With r2SCAN molecular dynamics, we obtain for the recoil ejection of SO2 from the surface of monolayer MoS2 decorated with O at 5.7 per nm² (outward-normal kick to the whole SO2 group, 2 S-O and 1 S-Mo bonds to the surface, S 1.18 Å below the highest atom, 1.40 nm² cell, 0 K) (remark: not checked against measurements) an outward kinetic energy left to the SMoO6 once it has escaped (estimated after a recoil of 4.572 eV) of 0.35 eV, an outward kinetic energy left to the SO3 once it has escaped (estimated after a recoil of 5.664 eV) of 0.12 eV, an outward kinetic energy left to the SO3 once it has escaped (estimated after a recoil of 6.304 eV) of 0.83 eV, an outward kinetic energy left to the SO3 once it has escaped (estimated after a recoil of 7.222 eV) of 0.93 eV and an outward kinetic energy left to the SO3 once it has escaped (estimated after a recoil of 7.619 eV) of 0.55 eV.